{"compound": "CaPd5In7", "space_group": "Imm2", "method": "r2SCAN meta-GGA", "interband ε2 (0.5 eV)": 100, "interband ε2 (0.75 eV)": 76, "interband ε2 (1 eV)": 51, "interband ε2 (1.25 eV)": 31, "interband ε2 (1.5 eV)": 24, "interband ε2 (2 eV)": 14}